DFT results

GGA-PBEsol predicts that aluminum hafnium titanium oxide (Al₄HfTiO₁₀) (Amm2) ((001)-plane biaxial strain: -2.4%) has a volume of 10 Å³/atom.